In3P2Sb [P3m1], Si substituting for Sb, 1 in 4 / GGA-PBEsol (remark: doubtful: the moment doesn't fit the electron count, so bands are partly filled on this k-mesh) / total magnetic moment per cell: 0.642 μB / maximum local spin moment: 0.058 μB
tetragonal BP [I-4m2], neutral missing P atom, +1.6% biaxial strain in the (001) plane, 32-atom supercell / DFT-LDA (remark: doubtful) / total magnetic moment per cell: 0.449 μB / maximum local spin moment: 0.017 μB